Calculated properties

Task: estimate the r²SCAN + spin-orbit coupling result for hole carriers in monoclinic lithium yttrium tungstate (LiYW2O8) (P2/c).
Answer: Seebeck coefficient at 600 K (doping 1e+18 per cm³) 763 μV/K, Seebeck coefficient at 600 K (doping 1e+19 per cm³) 565 μV/K, Seebeck coefficient at 600 K (doping 1e+20 per cm³) 368 μV/K and Seebeck coefficient at 600 K (doping 1e+21 per cm³) 180 μV/K